Simulation summary

At the r²SCAN+rVV10 level, EtSH adsorbed on fluorinated bixbyite In2O3(111), with 10.1 F per nm² (molecular adsorbate, areal density 0.56 nm⁻²) (remark: one of several forms of this termination) shows a shortest bond from adsorbate S to surface In of 2.63 Å.